Computed values

the gas-phase dissociative electron attachment e⁻ + Cr(C2H4)(CO)4 → Cr(CO)4⁻ + C2H4 by ωB97M-V//ωB97X-D3(BJ) (remark: not checked against measurements) → thermodynamic energy threshold E_thr at 0 K -0.18 eV
OH-terminated α-cristobalite SiO2(101) bearing 4.9 single Si–OH groups per square nanometer, Si atom (in C8H24GeO2SbSi2; bonded to 3 C and Sb; one of 2 alike) of the adsorbed product of the step O-Ge(OMe)3* + Sb(SiMe3)3 → O-Ge(OMe)2(Sb(SiMe3)2)* + SiMe3(OMe) (earlier: Ge(OMe)4 binds at O-H and loses OMe as MeOH), coverage 0.61 per nm² by HSE06 ΔSCF on r2SCAN+rVV10 geometries (remark: its lab check passed, but had no case like this; the product may have lower forms; less sure, as electrons probably drifted into a level that the hole pulls down) → Si 2p3/2 core ionization energy (relative to the vacuum level of the surface with no adsorbate, calibrated using one experimental peak) 105.90 eV, binding energy offset of the silicon 2p3/2 photoemission peak from the substrate's own peak -2.79 eV
reaction Ru(C2H5)Cp(CO)2* → Ru(C2H5)Cp(CO)* + CO* on Ru(10-15) precovered with 8.9 CO per nm², 1.69 nm² cell by rev-vdW-DF2 → TS Ru···C distance (bond cleavage) 2.72 Å, TS imaginary mode frequency with a frozen slab (absolute value) 196 cm⁻¹, net Bader charge on the adsorbate in the activated complex -0.56 e, ΔE_ZPE‡ for the forward reaction -0.04 eV
zirconium trialuminide (space group I4/mmm, no. 139), D023 structure, in shear on (001) along [010], other stresses relaxed by DFT (r2SCAN) → E_strain at shear strain γ = 21% 183.3 meV/atom, E_strain at shear strain γ = 23.4% 219.9 meV/atom, E_strain at shear strain γ = 24.5% 237.6 meV/atom, E_strain at shear strain γ = 24.9% 244.6 meV/atom
gallium zinc oxide (amorphous, 1 Ga per 2 Zn), O atom (bonded to 2 Ga and 1 Zn; 3.34 Å from the defect) at interstitial H (charge -1; as a hydroxyl; nearest metals Ga at 2.5 Å, Zn at 2.6 Å, Ga at 2.7 Å, Zn at 2.7 Å and Zn at 2.7 Å) by DFT (r2SCAN) (remark: not checked against measurements; a learned potential made the glass; metals trap two of the electrons, and in HSE06 such forms are almost never as stable as charge +1; without the cell's charged background, about 0.2 eV higher per unit of positive charge; with the core hole its sign may differ) → O 1s XPS binding energy shift (initial-state approximation) referenced to the mean of all O sites in the defect-free film -0.19 eV, initial-state oxygen 1s core-electron binding energy minus that of the same atom without the defect -0.05 eV
the gas-phase protolysis TaCl2F3 + HCl → TaCl3F2 + HF by ωB97M-V//ωB97X-D3(BJ) (remark: this method missed its lab check on activation energies; the saddle lies below the separated products) → enthalpy of activation at 298 K (singlet pathway, from separated reactants) 20.0 kJ mol⁻¹
the reaction Al(EtCp)(CH3)* → Al(CH3)* + (EtCp)* on Al-terminated Ni2Al3(10-11) by rev-vdW-DF2 (remark: this method missed its lab check; an adsorbate's ring lies on the surface, and has nearly left its metal) → activation energy (Ea) relative to the adsorbed reactant state 0.11 eV
polar Pca2₁ phase of HfO2 with 3.12 cat.% Si and 3.12 cat.% Ce, stress-free, one quasi-random Hf30SiCeO64 cell by DFT (LDA) (remark: not checked against measurements) → a 5.195 Å, lattice constant b 4.975 Å, c-axis lattice parameter 5.001 Å